Simulation summary

According to r2SCAN meta-GGA, the Nb2S5(100) surface (#5) (slab thickness = 19.5 Å) has an EA of 5.77 eV.
At the DFT (PBE) level, the RbLuOS(11-20) surface (#160) (slab thickness = 7.4 Å) shows an EA of 1.82 eV.
As measured, the (110) surface of AlSb (F-43m) has an electron affinity of 3.65 eV (single crystal, (110) face, photoelectric threshold minus gap). According to PW91, the zinc-blende aluminum antimonide(110) surface (slab thickness = 6.6 Å) has an EA of 4.68 eV.
At the DFT-LDA level, the AlBN2(11-20) surface (#156) (slab thickness = 8.6 Å) shows an EA of 2.75 eV.
According to DFT-LDA, the (11-20) surface of Al2PSb (P3m1) (14.3 Å film) has an EA of 4.26 eV.
At the DFT (PBE) level, the (11-20) surface of Cd5S3SeTe (R3m) (4.2 Å film) shows an EA of 3.68 eV.
At the DFT (PBE) level, the In3NAs2(100) surface (#44) (slab thickness = 8.1 Å) shows an EA of 4.25 eV.
According to revTPSS, the (100) surface of HfSiO4 (P-421m) (6.7 Å film) has an EA of 4.06 eV.